First-principles data

| Formula | Symmetry | Case | Method | Effective mass of electrons [m₀] |
|---|---|---|---|---|
| rhombohedral Mg$_{2}$TiSiO$_{6}$ | R3 | +1.6% equibiaxial strain in (10$\bar{1}$0), other strain components zero | r²SCAN | 2.32 |